| Formula | System | Theory | Remark | Result |
|---|---|---|---|---|
| non-crystalline In-Zn oxide of metal composition In:Zn = 1:5 | O atom (bonded to 1 In and 3 Zn at 1.95 to 2.18 Å), pristine, quenched model 4 | HSE06 on r²SCAN geometries | such values missed their lab check; a learned potential made the glass | quadrupole coupling C_Q of ¹⁷O 0.46 MHz |
| NH2NH adsorbed on the Ir(111) surface with 3.1 preadsorbed acetylacetonate ligands per nm² | 1.61 nm² cell, acac: acetylacetonate | optB88-vdW//rev-vdW-DF2 | the same calculation in rev-vdW-DF2 missed its lab check on clean surfaces; the layer rearranges into a higher form than its reference, and a lower one may exist; the layer has a lower arrangement that the search missed; the search may have missed a lower arrangement of the layer | formation energy (against NH3(g) and H2(g)) 1.10 eV |
| surface reaction HCOOH* → HCO* + OH* on Rh(111) precovered with 1.9 (EtCp)/nm² | A = 1.57 nm² | harmonic transition-state theory on RPBE//rev-vdW-DF2 | any barrier to entering the layer is left out | log10 of the reaction probability per collision from the gas (300 °C, if the layer doesn't block it) -9.3 |
| anatase (titanium dioxide) | cobalt-for-titanium substitution, charge +2, spin 3/2, about C1 symmetry, nucleus: O with 1 Co at 1.76 Å and 2 Ti at 2.02 to 2.08 Å, 1.76 Å from the atom with the most spin | DD-PBE0 on HSE06 geometries | a lower, rearranged state exists | isotropic ¹⁷O hyperfine coupling a -6.44 MHz; axial ¹⁷O hyperfine coupling b (A∥ = a + 2b) -14.9 MHz; quadrupole coupling eQVzz/h of ¹⁷O -3.78 MHz; net spin on the atom (in its Voronoi cell) 0.243 electrons |
| initially bare ZrN(100), after replacing 2.4 N per nm² by O | removal of one surface atom as Zr(g), 0.84 nm² cell | r²SCAN+rVV10 | not checked against measurements; an upper bound | removal energy (at the easiest site found, with any ligands taken from the surface) 7.53 eV |
| gas-phase dissociative ionization e⁻ + CoEt(CO)4 → Co(CO)4⁺ + C2H5 + 2 e⁻ | - | r²SCAN-D4//ωB97X-D3(BJ) | not checked against measurements; the double hybrid and the other functionals disagree; a ground state's spin is unsure | thermochemical threshold energy at 0 K 9.66 eV |
| clean Pt(111) surface | Ga atom (in C2H6Ga; bonded to 2 C, and to 3 Pt of the surface) of the adsorbed product of the step GaMe3 → GaMe2* + Me*, θ = 0.94 nm⁻² | RPBE ΔSCF on r²SCAN+rVV10 geometries | not checked against measurements; the program warned about the relaxation's electronic state; the product may have lower forms | core-level Ga 2p3/2 binding-energy shift (relative to Ga bonded to 3 C in gaseous GaMe3, after adding the adsorbate-free surface's work function) -1.62 eV |
| Si adatom on Zn(0001) | - | r²SCAN+rVV10 | not checked against measurements | adsorption energy from the free atom (negative if bound) -3.195 eV |
| Nb segregated at the Σ5 (310)[001] symmetric tilt grain boundary in fcc Cu | areal solute density 1/0.81 nm⁻² | r²SCAN | not checked against measurements | free-surface segregation energy from a substitutional site in bulk Cu (negative if bound) (solute at its most stable site on either fracture surface) -0.38 eV |
| Ta(110) clean surface | reaction NH3 → NH2* + H* (dissociative adsorption), surface supercell of 1.23 nm² | transition-state theory on RPBE//r²SCAN+rVV10 | r2SCAN+rVV10 missed its lab check on barriers | log10 of the rate constant of crossing the barrier in s⁻¹ (from the adsorbed state, 100 °C) 2.5; log10 of the rate constant of crossing the barrier in s⁻¹ (from the adsorbed state, 200 °C) 4.5; log10 of the rate constant of crossing the barrier in s⁻¹ (from the adsorbed state, 300 °C) 5.9; log10 of the rate constant of crossing the barrier in s⁻¹ (from the adsorbed state, 400 °C) 6.8 |
| amorphous HfO2 sandwiched between TiN(001) electrodes | O atom (bonded to 2 Hf at 1.90 to 1.97 Å with an angle of 132°; 2.3 Å from the defect's centre; 2.3 Å into the amorphous HfO2 from the electrode's outer plane) at a Ti vacancy (in the electrode's outer plane) in a stack | LAK ΔSCF on r²SCAN geometries | atoms' shifts narrowly missed their lab check; one small model of the interface; the stack has a lower, rebuilt form | core-level O 1s binding-energy shift (relative to the same atom without the defect) -0.64 eV |
| dissociation of adsorbed SiOCH(CH3)2 into adsorbed CH3CH(CH3)O and adsorbed Si on the Si/Ti-terminated (0001) surface of Ti5Si3 | - | harmonic transition-state theory on RPBE//rev-vdW-DF2 | the program warned about an electronic state | log10 of the forward rate constant in s⁻¹ (200 °C) 10.2; log10 of the forward rate constant in s⁻¹ (300 °C) 10.6; log10 of the forward rate constant in s⁻¹ (400 °C) 11.0; log10 of the backward rate constant in s⁻¹ (300 °C, per site at unit coverages) 3.0 |